Simulation summary

r2SCAN+rVV10 run on Ti4Mn4Co4Sn3Ge (P-43m) finished: mixing energy relative to TiMnCoGe and TiMnCoSn in the F-43m structure = 13.53 meV atom⁻¹